Relaxed structures from a DFT study of the reaction Br* + H* → HBr(g) (recombinative desorption) at two bonded surface atoms (C-Br and C-H) on otherwise H-covered diamond(110)

They can include metastable forms and reference structures, such as a clean host or a free molecule. Learned potentials proposed many of the starting structures, and made any amorphous part.

A slab (BrC96H47), relaxed in r2SCAN+rVV10 with the first 48 atoms held:
144
Lattice="10.0618 0 0 0 10.6722 0 0 0 20" pbc="T T F"
H 0 0.266 6
H 2.515 0.266 6
H 5.031 0.266 6
H 7.546 0.266 6
H 1.258 2.402 6
H 3.773 2.402 6
H 6.289 2.402 6
H 8.804 2.402 6
H 0 3.823 6
H 2.515 3.823 6
H 5.031 3.823 6
H 7.546 3.823 6
H 1.258 5.96 6
H 3.773 5.96 6
H 6.289 5.96 6
H 8.804 5.96 6
H 0 7.381 6
H 2.515 7.381 6
H 5.031 7.381 6
H 7.546 7.381 6
H 1.258 9.517 6
H 3.773 9.517 6
H 6.289 9.517 6
H 8.804 9.517 6
C 0 0.889 6.882
C 2.515 0.889 6.882
C 5.031 0.889 6.882
C 7.546 0.889 6.882
C 1.258 1.779 6.882
C 3.773 1.779 6.882
C 6.289 1.779 6.882
C 8.804 1.779 6.882
C 0 4.447 6.882
C 2.515 4.447 6.882
C 5.031 4.447 6.882
C 7.546 4.447 6.882
C 1.258 5.336 6.882
C 3.773 5.336 6.882
C 6.289 5.336 6.882
C 8.804 5.336 6.882
C 0 8.004 6.882
C 2.515 8.004 6.882
C 5.031 8.004 6.882
C 7.546 8.004 6.882
C 1.258 8.893 6.882
C 3.773 8.893 6.882
C 6.289 8.893 6.882
C 8.804 8.893 6.882
C 0 -0.001 8.124
C 1.258 2.67 8.125
C 3.772 2.669 8.124
C 6.29 2.669 8.124
C 8.804 2.67 8.125
C 5.031 3.547 8.136
C 0 3.557 8.125
C 2.515 3.558 8.125
C 7.547 3.558 8.125
C 1.258 6.226 8.125
C 3.775 6.224 8.126
C 6.286 6.224 8.126
C 8.804 6.226 8.126
C 0 7.114 8.125
C 2.516 7.113 8.126
C 5.031 7.114 8.126
C 7.546 7.113 8.126
C 1.257 9.785 8.124
C 3.773 9.784 8.124
C 6.289 9.784 8.124
C 8.805 9.785 8.124
C 2.515 10.67 8.123
C 5.031 10.668 8.122
C 7.547 10.67 8.123
C 0 0.892 9.385
C 2.513 0.89 9.385
C 5.031 0.889 9.381
C 7.549 0.891 9.385
C 1.256 1.776 9.385
C 3.773 1.77 9.371
C 6.289 1.77 9.371
C 8.805 1.776 9.386
C 2.516 4.449 9.387
C 7.546 4.449 9.388
C 0 4.45 9.387
C 5.031 4.464 9.437
C 1.258 5.334 9.388
C 3.769 5.338 9.396
C 6.293 5.338 9.396
C 8.804 5.334 9.388
C 0 8.008 9.385
C 2.513 8.011 9.384
C 5.031 8.01 9.387
C 7.549 8.011 9.384
C 1.257 8.893 9.383
C 3.773 8.893 9.384
C 6.289 8.893 9.385
C 8.805 8.893 9.383
C 1.257 2.685 10.617
C 3.762 2.668 10.618
C 6.3 2.668 10.618
C 8.805 2.685 10.617
C 0 3.54 10.618
C 2.514 3.538 10.615
C 5.031 3.469 10.617
C 7.548 3.538 10.615
C 1.259 6.247 10.617
C 8.803 6.247 10.617
C 3.765 6.256 10.615
C 6.297 6.256 10.615
C 0 7.097 10.617
C 2.512 7.107 10.613
C 5.031 7.101 10.617
C 7.55 7.107 10.613
C 1.257 9.801 10.615
C 3.773 9.802 10.616
C 6.289 9.802 10.616
C 8.805 9.801 10.615
C 0 10.655 10.616
C 2.515 10.654 10.617
C 5.031 10.656 10.616
C 7.547 10.654 10.617
H 0 0.579 11.532
H 2.512 0.576 11.534
H 5.031 0.581 11.532
H 7.55 0.575 11.534
H 1.258 2.09 11.533
H 3.75 2.051 11.512
H 6.312 2.051 11.512
H 8.804 2.09 11.533
H 0 4.135 11.533
H 2.526 4.126 11.534
H 7.536 4.126 11.534
H 1.266 5.652 11.534
H 3.757 5.664 11.523
H 6.305 5.664 11.523
H 8.796 5.652 11.534
H 0 7.694 11.533
H 2.511 7.701 11.529
H 5.031 7.691 11.536
H 7.551 7.701 11.529
H 1.257 9.204 11.53
H 3.775 9.205 11.531
H 6.287 9.205 11.531
H 8.805 9.204 11.53
Br 5.031 4.062 12.747
